Calculated properties

Formula & System & Theory & Remark & Core-level C 1s binding energy (from the vacuum level of the adsorbate-free surface, calibrated to one measured line) [eV] \\
\hline
α-cristobalite SiO$_2$(101) with 4.9 Q³ silanols/nm² & C atom (in C5H15N2Si; bonded to 3 H and N; one of 4 alike) of the adsorbed product of the step O-H* + SiMe2(NMe2)2 → O-SiMe(NMe2)2* + CH4, coverage = 0.61/nm2 & HSE06 ΔSCF on r2SCAN+rVV10 geometries & its lab check passed, but had no case like this; the product may have lower forms & 291.12 \\